Compound  Symmetry  System  Method  Remark  Lattice thermal conductivity at 200 K [W/(m K)]  Lattice thermal conductivity at 400 K [W/(m K)]  Lattice thermal conductivity at 600 K [W/(m K)]
cubic BAs  F-43m  Sb on B's site, neutral, 1e20 defects/cm³  r²SCAN + T-matrix and Boltzmann transport  this method missed its lab check; rough, as its electronic state depends on the k-points; rough, as an atom is too loosely held to be harmonic  97.5  81.0  70.9